Calculated properties

r2SCAN+rVV10 in VASP predicts that a pseudomorphic Mo overlayer on Rh(100) (remark: this method missed its lab check on wetting) has a cohesive energy per atom of the first monolayer on the substrate, including film–substrate bonding, vs. free atoms (positive = bound) of 5.72 eV and an energy per film atom to move the first monolayer from on top of the substrate to just below its top layer of -0.93 eV.
r2SCAN gives a Ga atom (bonded to 4 O; 2.46 Å from the defect) at interstitial H (charge +1; as a hydroxyl; nearest metals Zn at 2.3 Å, Zn at 2.4 Å, Ga at 2.5 Å, Zn at 2.5 Å and Zn at 2.6 Å) in amorphous Ga-Zn oxide (Ga:Zn = 1:2) (remark: such values missed their lab check; a learned potential made the glass) a nuclear quadrupole coupling constant C_Q of ⁷¹Ga of -11.1 MHz and an EFG tensor asymmetry of 0.37.
ωB97M-V/SMD//B3LYP-D4 gives the rupture of the Si–O bond in the Si(OH)₂-O moiety of the Si(OH)₂O(SiH₂O)₂ ring (a cluster mimicking strained SiO₂) by HF in aqueous medium (3 additional explicit H₂O, etchant at 1 mol L⁻¹, associative reaction path) (remark: this method missed its lab check) an electronic energy of the pre-reaction complex with respect to the separated reactants of -33.4 kJ/mol, an E_elec rel. to isolated reactants (TS1, Si-F formation, 2 × H transfer) of -10.5 kJ/mol, an adduct-intermediate electronic energy measured from the reactants at infinite separation of -24.7 kJ/mol, an electronic energy ΔEel of the second TS (H transfer with rupture of the Si–O bond) referenced to the infinitely separated reactants of -11.7 kJ/mol and a ΔEel(separated reactants → product complex) of -63.3 kJ/mol.
r2SCAN-D4/SMD//B3LYP-D4 predicts that the water-induced splitting of the Si–N linkage of Si(NH₂)₂F-NHSiH₃ (a molecular model of silicon nitride) in aqueous media (neat H₂O, associative path, 6 added explicit H₂O) (remark: this method missed its lab check; the change with temperature is unreliable; ωB97M-V's Si-N barriers are far below those from measured etch rates) has a log10 of the pseudo-first-order Eyring rate constant per bond in s⁻¹ at 80 °C in pure water of 5.5 and a log10 of the pseudo-first-order Eyring rate constant per bond in s⁻¹ at 160 °C in pure water of 4.9.